Relaxed structures from a DFT study of AlH3(N(CH3)3) adsorbed on Rh(111) precovered with 11.9 Al per nm²

They can include metastable forms and reference structures, such as a clean host or a free molecule. Learned potentials proposed many of the starting structures, and made any amorphous part.

A slab (Al13C3H12NRh64), relaxed in rev-vdW-DF2 with the first 32 atoms held:
93
Lattice="10.7803 0 0 -5.3901 9.336 0 0 0 27.5" pbc="T T F"
Rh 0 1.556 6
Rh 2.695 1.556 6
Rh 5.39 1.556 6
Rh 8.085 1.556 6
Rh -1.347 3.89 6
Rh 1.347 3.89 6
Rh 4.043 3.89 6
Rh 6.738 3.89 6
Rh -2.695 6.224 6
Rh 0 6.224 6
Rh 2.695 6.224 6
Rh 5.39 6.224 6
Rh -4.043 8.558 6
Rh -1.348 8.558 6
Rh 1.348 8.558 6
Rh 4.043 8.558 6
Rh 1.347 0.778 8.2
Rh 4.043 0.778 8.2
Rh 6.738 0.778 8.2
Rh 9.433 0.778 8.2
Rh 0 3.112 8.2
Rh 2.695 3.112 8.2
Rh 5.39 3.112 8.2
Rh 8.085 3.112 8.2
Rh -1.347 5.446 8.2
Rh 1.347 5.446 8.2
Rh 4.043 5.446 8.2
Rh 6.738 5.446 8.2
Rh -2.695 7.78 8.2
Rh 0 7.78 8.2
Rh 2.695 7.78 8.2
Rh 5.39 7.78 8.2
Rh 1.339 7.002 10.341
Rh -0.001 0.003 10.376
Rh 2.689 0.004 10.374
Rh 5.38 0.009 10.358
Rh 8.088 0.009 10.359
Rh 1.341 2.339 10.373
Rh 4.039 2.341 10.364
Rh 9.425 2.34 10.365
Rh 6.735 2.35 10.417
Rh -0.014 4.667 10.355
Rh 2.699 4.667 10.353
Rh 5.4 4.66 10.378
Rh 8.067 4.661 10.377
Rh -1.355 7.01 10.357
Rh 4.037 7.008 10.357
Rh 6.731 7.002 10.364
Rh 1.341 8.549 12.523
Rh 5.393 1.54 12.611
Rh 8.068 1.53 12.627
Rh -0.023 1.568 12.645
Rh 2.696 1.568 12.638
Rh -1.376 3.912 12.576
Rh 1.339 3.909 12.584
Rh 4.051 3.916 12.581
Rh -2.727 6.192 12.56
Rh -0.024 6.244 12.615
Rh 2.698 6.245 12.617
Rh 5.398 6.193 12.568
Rh -4.052 8.543 12.63
Rh -1.356 8.56 12.618
Rh 4.034 8.558 12.608
Rh 6.735 3.828 13.174
Al 6.715 0.609 14.485
Al 4.228 2.458 14.526
Al 9.223 2.467 14.535
Al 1.338 2.375 14.648
Al -0.053 4.71 14.578
Al 2.733 4.713 14.581
Al 6.726 5.891 14.617
Al -1.509 6.985 14.588
Al 4.179 6.991 14.591
Al 1.335 7.176 14.585
Al -2.671 9.332 14.611
Al 5.348 9.331 14.608
Al 6.723 3.224 15.602
H 6.721 1.403 15.966
H 4.983 2.814 15.998
H 8.458 2.817 16.007
H -2.849 5.479 17.435
H 5.498 5.486 17.421
N 6.707 3.764 17.676
H -1.963 3.975 17.81
H 4.597 3.986 17.778
C 5.501 4.562 18.016
C 7.913 4.555 18.032
H 5.805 1.923 18.212
H 7.594 1.919 18.227
C 6.698 2.507 18.466
H 5.512 4.812 19.091
H 7.887 4.809 19.105
H 6.69 2.743 19.544

A slab (Al13C3H12NRh64), relaxed in rev-vdW-DF2 with the first 32 atoms held:
93
Lattice="10.7803 0 0 -5.3901 9.336 0 0 0 27.5" pbc="T T F"
Rh 0 1.556 6
Rh 2.695 1.556 6
Rh 5.39 1.556 6
Rh 8.085 1.556 6
Rh -1.347 3.89 6
Rh 1.347 3.89 6
Rh 4.043 3.89 6
Rh 6.738 3.89 6
Rh -2.695 6.224 6
Rh 0 6.224 6
Rh 2.695 6.224 6
Rh 5.39 6.224 6
Rh -4.043 8.558 6
Rh -1.348 8.558 6
Rh 1.348 8.558 6
Rh 4.043 8.558 6
Rh 1.347 0.778 8.2
Rh 4.043 0.778 8.2
Rh 6.738 0.778 8.2
Rh 9.433 0.778 8.2
Rh 0 3.112 8.2
Rh 2.695 3.112 8.2
Rh 5.39 3.112 8.2
Rh 8.085 3.112 8.2
Rh -1.347 5.446 8.2
Rh 1.347 5.446 8.2
Rh 4.043 5.446 8.2
Rh 6.738 5.446 8.2
Rh -2.695 7.78 8.2
Rh 0 7.78 8.2
Rh 2.695 7.78 8.2
Rh 5.39 7.78 8.2
Rh 8.08 0.003 10.344
Rh 1.345 2.338 10.349
Rh 9.427 2.336 10.344
Rh 4.038 7.001 10.349
Rh 4.036 2.333 10.362
Rh 6.731 2.337 10.409
Rh -2.697 4.681 10.369
Rh -0.003 4.677 10.357
Rh 2.687 4.673 10.354
Rh 5.388 4.674 10.362
Rh -4.044 7.021 10.394
Rh -1.355 7.006 10.368
Rh 1.339 6.999 10.357
Rh -5.372 9.325 10.384
Rh -2.713 9.328 10.394
Rh -0.012 9.331 10.369
Rh -1.364 3.883 12.542
Rh 4.044 3.889 12.548
Rh 1.345 8.575 12.543
Rh -0.022 1.558 12.55
Rh 2.677 1.562 12.57
Rh 1.339 3.886 12.64
Rh -2.716 6.219 12.6
Rh 2.695 6.233 12.641
Rh 5.376 6.236 12.57
Rh -1.354 8.579 12.601
Rh 4.03 8.575 12.55
Rh 8.108 1.542 12.671
Rh 5.38 1.552 12.713
Rh 6.736 3.899 12.713
Rh -0.001 6.225 12.658
Rh -4.039 8.555 13.241
Al 3.797 0.705 14.548
Al 1.308 2.154 14.53
Al 6.68 5.685 14.545
Al -1.46 7.068 14.491
Al 4.184 7.126 14.531
Al 10.012 0.442 14.626
Al 6.833 0.607 14.624
Al 8.283 3.11 14.624
Al 5.252 3.189 14.634
Al -0.121 4.57 14.6
Al 2.835 4.588 14.601
Al 1.374 7.155 14.601
Al -3.674 8.336 15.658
H 3.073 0.322 16.034
H 6.666 6.497 16.031
H -2.088 7.432 16.003
H 0.317 1.08 17.575
H 4.624 8.244 17.591
N -4.064 8.557 17.739
H 2.08 1.206 17.829
H 5.581 6.769 17.905
C 1.175 0.653 18.112
C 5.481 7.835 18.144
H -2.798 6.925 18.225
H -1.992 8.521 18.194
C -2.907 7.987 18.479
H 1.013 0.734 19.2
H 5.321 7.961 19.228
H -3.075 8.093 19.564

A slab (Al13C3H12NRh64), relaxed in rev-vdW-DF2 with the first 32 atoms held:
93
Lattice="10.7803 0 0 -5.3901 9.336 0 0 0 27.5" pbc="T T F"
Rh 0 1.556 6
Rh 2.695 1.556 6
Rh 5.39 1.556 6
Rh 8.085 1.556 6
Rh -1.347 3.89 6
Rh 1.347 3.89 6
Rh 4.043 3.89 6
Rh 6.738 3.89 6
Rh -2.695 6.224 6
Rh 0 6.224 6
Rh 2.695 6.224 6
Rh 5.39 6.224 6
Rh -4.043 8.558 6
Rh -1.348 8.558 6
Rh 1.348 8.558 6
Rh 4.043 8.558 6
Rh 1.347 0.778 8.2
Rh 4.043 0.778 8.2
Rh 6.738 0.778 8.2
Rh 9.433 0.778 8.2
Rh 0 3.112 8.2
Rh 2.695 3.112 8.2
Rh 5.39 3.112 8.2
Rh 8.085 3.112 8.2
Rh -1.347 5.446 8.2
Rh 1.347 5.446 8.2
Rh 4.043 5.446 8.2
Rh 6.738 5.446 8.2
Rh -2.695 7.78 8.2
Rh 0 7.78 8.2
Rh 2.695 7.78 8.2
Rh 5.39 7.78 8.2
Rh -1.345 2.334 10.343
Rh -0.006 4.676 10.343
Rh 1.339 7.006 10.347
Rh 2.693 0.005 10.374
Rh 5.389 0.021 10.377
Rh 8.079 0 10.356
Rh 1.352 2.331 10.368
Rh 4.055 2.329 10.383
Rh 6.723 2.327 10.402
Rh 2.697 4.668 10.358
Rh 5.382 4.665 10.363
Rh 8.073 4.669 10.357
Rh -1.358 7.015 10.369
Rh 4.038 7.001 10.372
Rh 6.731 7.005 10.378
Rh 5.389 9.333 10.377
Rh -1.347 3.898 12.538
Rh 1.317 8.579 12.547
Rh -0.011 1.559 12.597
Rh 2.72 1.568 12.608
Rh 8.102 1.581 12.572
Rh 1.325 3.882 12.614
Rh 4.022 3.864 12.58
Rh 6.752 3.9 12.606
Rh -2.705 6.227 12.611
Rh -0.026 6.239 12.623
Rh 2.671 6.227 12.6
Rh 5.376 6.207 12.64
Rh -4.041 8.57 12.637
Rh -1.335 8.6 12.594
Rh 4.011 8.572 12.648
Rh 5.469 1.589 13.148
Al 7.787 0.188 14.549
Al 8.194 3.171 14.48
Al 5.363 4.324 14.546
Al 10.726 0.037 14.611
Al 3.693 0.606 14.62
Al 1.369 2.232 14.585
Al -0.165 4.606 14.585
Al 2.669 4.615 14.584
Al 4.011 6.981 14.644
Al 6.734 6.952 14.61
Al -1.438 7.126 14.589
Al 1.272 7.082 14.588
Al 5.945 1.806 15.686
H 7.541 2.93 15.978
H 5.327 3.428 16.039
H 4.292 1.073 16.145
H 1.25 8.701 17.502
H 8.299 1.146 17.653
N 6.205 1.417 17.805
H -0.479 9.068 17.751
H 7.791 2.788 18.138
C 0.54 9.317 18.071
H 4.221 2.029 18.223
C 7.584 1.718 18.261
H 5.455 3.309 18.392
C 5.241 2.247 18.566
H 0.65 9.112 19.15
H 7.695 1.438 19.323
H 5.321 2.026 19.645

A slab (Al13C3H12NRh64), relaxed in rev-vdW-DF2 with the first 32 atoms held:
93
Lattice="10.7803 0 0 -5.3901 9.336 0 0 0 27.5" pbc="T T F"
Rh 0 1.556 6
Rh 2.695 1.556 6
Rh 5.39 1.556 6
Rh 8.085 1.556 6
Rh -1.347 3.89 6
Rh 1.347 3.89 6
Rh 4.043 3.89 6
Rh 6.738 3.89 6
Rh -2.695 6.224 6
Rh 0 6.224 6
Rh 2.695 6.224 6
Rh 5.39 6.224 6
Rh -4.043 8.558 6
Rh -1.348 8.558 6
Rh 1.348 8.558 6
Rh 4.043 8.558 6
Rh 1.347 0.778 8.2
Rh 4.043 0.778 8.2
Rh 6.738 0.778 8.2
Rh 9.433 0.778 8.2
Rh 0 3.112 8.2
Rh 2.695 3.112 8.2
Rh 5.39 3.112 8.2
Rh 8.085 3.112 8.2
Rh -1.347 5.446 8.2
Rh 1.347 5.446 8.2
Rh 4.043 5.446 8.2
Rh 6.738 5.446 8.2
Rh -2.695 7.78 8.2
Rh 0 7.78 8.2
Rh 2.695 7.78 8.2
Rh 5.39 7.78 8.2
Rh 9.43 2.332 10.349
Rh 0.002 4.679 10.336
Rh 8.076 4.673 10.349
Rh 2.691 0.006 10.373
Rh 5.389 0.02 10.381
Rh 10.775 -0.001 10.38
Rh 1.35 2.33 10.369
Rh 4.054 2.33 10.385
Rh 6.722 2.327 10.392
Rh 2.694 4.662 10.358
Rh 5.374 4.672 10.354
Rh -1.357 7.014 10.368
Rh 1.339 7.011 10.36
Rh 4.035 7.003 10.377
Rh 6.731 7.005 10.38
Rh 2.687 9.33 10.356
Rh -1.359 3.892 12.52
Rh -0.01 1.563 12.604
Rh 2.722 1.567 12.604
Rh 8.1 1.595 12.573
Rh 1.32 3.88 12.623
Rh 4.029 3.869 12.589
Rh 6.759 3.893 12.559
Rh -2.703 6.228 12.613
Rh -0.031 6.225 12.624
Rh 2.675 6.222 12.591
Rh -4.041 8.57 12.632
Rh -1.337 8.598 12.591
Rh 1.314 8.573 12.583
Rh 5.381 6.208 12.655
Rh 4.014 8.577 12.663
Rh 5.461 1.595 13.101
Al 7.832 0.201 14.524
Al 8.158 3.188 14.524
Al 5.435 4.376 14.525
Al 10.756 0.038 14.617
Al 3.727 0.61 14.615
Al 1.393 2.227 14.592
Al -0.197 4.572 14.585
Al 2.686 4.598 14.579
Al 1.281 7.04 14.578
Al 6.75 6.973 14.619
Al -1.421 7.127 14.59
Al 4.005 6.988 14.653
Al 5.922 1.884 15.643
H 7.045 0.505 15.988
H 5.263 3.528 15.979
H 4.39 1.025 16.145
N 6.097 1.955 17.827
H 8.214 1.994 17.771
H 7.435 3.597 17.796
H 1.486 9.323 18.001
H 5.097 0.104 18.085
H 4.025 2.316 18.086
H 5.043 3.782 18.06
C 7.389 2.578 18.201
C 6.038 0.582 18.387
C 4.984 2.744 18.409
H 7.493 2.609 19.3
H 6.094 0.624 19.488
H 5.045 2.722 19.511

A slab (Al13C3H12NRh64), relaxed in rev-vdW-DF2 with the first 32 atoms held:
93
Lattice="10.7803 0 0 -5.3901 9.336 0 0 0 27.5" pbc="T T F"
Rh 0 1.556 6
Rh 2.695 1.556 6
Rh 5.39 1.556 6
Rh 8.085 1.556 6
Rh -1.347 3.89 6
Rh 1.347 3.89 6
Rh 4.043 3.89 6
Rh 6.738 3.89 6
Rh -2.695 6.224 6
Rh 0 6.224 6
Rh 2.695 6.224 6
Rh 5.39 6.224 6
Rh -4.043 8.558 6
Rh -1.348 8.558 6
Rh 1.348 8.558 6
Rh 4.043 8.558 6
Rh 1.347 0.778 8.2
Rh 4.043 0.778 8.2
Rh 6.738 0.778 8.2
Rh 9.433 0.778 8.2
Rh 0 3.112 8.2
Rh 2.695 3.112 8.2
Rh 5.39 3.112 8.2
Rh 8.085 3.112 8.2
Rh -1.347 5.446 8.2
Rh 1.347 5.446 8.2
Rh 4.043 5.446 8.2
Rh 6.738 5.446 8.2
Rh -2.695 7.78 8.2
Rh 0 7.78 8.2
Rh 2.695 7.78 8.2
Rh 5.39 7.78 8.2
Rh 5.382 -0.001 10.342
Rh 2.693 4.675 10.345
Rh 1.341 7.004 10.343
Rh -0.003 0.004 10.379
Rh 2.685 0.005 10.376
Rh 8.086 0.009 10.358
Rh 1.34 2.338 10.373
Rh 4.037 2.341 10.355
Rh 9.426 2.342 10.364
Rh 6.735 2.35 10.402
Rh -0.008 4.665 10.36
Rh 5.4 4.66 10.378
Rh 8.066 4.66 10.38
Rh -1.362 7.004 10.368
Rh 4.049 7.002 10.371
Rh 6.732 7.002 10.374
Rh 4.058 3.91 12.548
Rh 1.341 8.554 12.537
Rh 5.39 1.537 12.563
Rh 8.073 1.53 12.621
Rh -0.027 1.577 12.646
Rh 2.703 1.576 12.642
Rh -1.379 3.917 12.576
Rh 1.347 3.909 12.601
Rh -2.72 6.196 12.593
Rh -0.016 6.246 12.613
Rh 2.702 6.24 12.625
Rh 5.398 6.193 12.609
Rh -4.053 8.552 12.637
Rh -1.356 8.568 12.607
Rh 4.033 8.563 12.604
Rh 6.723 3.806 13.144
Al 6.697 0.654 14.483
Al 4.328 2.493 14.542
Al 2.737 0.028 14.612
Al 10.72 0.028 14.608
Al 1.332 2.372 14.644
Al 9.129 2.535 14.552
Al -0.044 4.714 14.58
Al 2.792 4.697 14.593
Al 6.75 5.833 14.62
Al -1.471 7.025 14.579
Al 4.173 7.024 14.596
Al 1.353 7.176 14.582
Al 6.652 3.283 15.682
H 6.827 1.34 15.981
H 8.364 3.009 16.042
H 6.859 5.074 16.144
H 4.23 4.067 17.48
H 4.744 1.679 17.592
N 6.156 3.242 17.794
H 5.511 5.268 17.802
H 6.378 1.151 18.084
C 5.128 4.277 18.077
C 5.615 1.927 18.216
H 7.789 4.512 18.251
H 8.132 2.764 18.393
C 7.381 3.545 18.573
H 4.873 4.264 19.151
H 5.31 1.972 19.276
H 7.144 3.586 19.65

A slab (Al12Rh64), relaxed in rev-vdW-DF2 with the first 32 atoms held:
76
Lattice="10.7803 0 0 -5.3901 9.336 0 0 0 27.5" pbc="T T F"
Rh 0 1.556 6
Rh 2.695 1.556 6
Rh 5.39 1.556 6
Rh 8.085 1.556 6
Rh -1.347 3.89 6
Rh 1.347 3.89 6
Rh 4.043 3.89 6
Rh 6.738 3.89 6
Rh -2.695 6.224 6
Rh 0 6.224 6
Rh 2.695 6.224 6
Rh 5.39 6.224 6
Rh -4.043 8.558 6
Rh -1.348 8.558 6
Rh 1.348 8.558 6
Rh 4.043 8.558 6
Rh 1.347 0.778 8.2
Rh 4.043 0.778 8.2
Rh 6.738 0.778 8.2
Rh 9.433 0.778 8.2
Rh 0 3.112 8.2
Rh 2.695 3.112 8.2
Rh 5.39 3.112 8.2
Rh 8.085 3.112 8.2
Rh -1.347 5.446 8.2
Rh 1.347 5.446 8.2
Rh 4.043 5.446 8.2
Rh 6.738 5.446 8.2
Rh -2.695 7.78 8.2
Rh 0 7.78 8.2
Rh 2.695 7.78 8.2
Rh 5.39 7.78 8.2
Rh 5.387 0.003 10.359
Rh 8.078 0.004 10.361
Rh 1.343 2.349 10.351
Rh 4.039 2.34 10.361
Rh 6.732 2.337 10.398
Rh 9.426 2.338 10.361
Rh 0.003 4.676 10.371
Rh 2.682 4.676 10.371
Rh 5.383 4.669 10.361
Rh 8.081 4.669 10.359
Rh -4.047 7.014 10.36
Rh -1.341 6.998 10.353
Rh 1.343 6.995 10.371
Rh 4.027 6.999 10.351
Rh -5.388 9.335 10.364
Rh -2.707 9.334 10.36
Rh -0.01 1.551 12.567
Rh 2.685 1.551 12.566
Rh -1.367 3.891 12.554
Rh 4.042 3.89 12.563
Rh -2.714 6.237 12.567
Rh 5.39 6.235 12.566
Rh -4.054 8.564 12.593
Rh -1.368 8.568 12.567
Rh 1.337 8.575 12.554
Rh 4.042 8.569 12.567
Rh 5.364 1.552 12.694
Rh 8.094 1.551 12.704
Rh 1.339 3.874 12.682
Rh 6.728 3.915 12.694
Rh -0.028 6.24 12.689
Rh 2.704 6.239 12.682
Al 3.754 0.623 14.6
Al 6.719 0.628 14.632
Al 9.693 0.628 14.601
Al 1.338 2.046 14.582
Al 5.248 3.194 14.632
Al 8.206 3.203 14.632
Al -0.137 4.59 14.609
Al 2.816 4.598 14.613
Al 6.728 5.773 14.6
Al -1.6 7.148 14.582
Al 1.346 7.16 14.609
Al 4.288 7.154 14.582
